Calculated properties

r²SCAN+rVV10 gives the reaction SiH2* → SiH* + H* (decomposition of an adsorbed fragment; the group's H moves to a surface Si atom that is bonded to its site) bridging neighbouring atoms of two dimers in one row (Si and Si) on otherwise clean silicon (001)-2×1 surface with one germanium atom just beneath the site (2.36 nm² slab cell) a ZPE correction to Ea of -0.09 eV.

r²SCAN+rVV10 gives the reaction SiH4(g) → SiH3* + H* (dissociative adsorption) at facing atoms of two dimer rows (bare Si and bare Si) on adsorbate-free Si(001)-(2×1) (2.36 nm² slab cell) a zero-point correction to Ea from the adsorbed state of -0.01 eV, a zero-point energy correction to the transition-state energy relative to the separated reactants of 0.03 eV and a zero-point energy correction to the adsorption energy before reaction of 0.04 eV.

r²SCAN+rVV10 predicts that the ligand transfer F* + Al(CH3)3 → CH3* + AlF(CH3)2, which hands CH3 to a top Si atom (originally bonded to 3 O and 1 F) on amorphous SiO2 surface with an F coverage of 4.1 nm⁻² (lateral cell area of 1.45 nm²) (remark: one patch of a glass that a learned potential made) has a zero-point vibrational energy correction to the barrier from the adsorbed state of 0.04 eV, a zero-point energy correction to the transition-state energy, relative to the separated reactants of 0.08 eV, a zero-point correction to the adsorption energy before reaction of 0.04 eV and a zero-point energy correction to the reaction energy, from separated reactants to separated products of 0.04 eV.

r²SCAN+rVV10 gives the reaction Ge2H6(g) + H* → GeH3* + GeH4(g) (exchange with a surface group; the molecule's Ge atom gives one of its own H atoms to the leaving group, and takes the surface's) at a surface Ge atom on Ge(111) surface covered with adsorbed hydrogen (1.25 nm² slab cell) (remark: the saddle covers only part of the step) a zero-point correction to Ea from the adsorbed state of -0.08 eV and a zero-point energy correction to the transition-state energy relative to the separated reactants of -0.07 eV.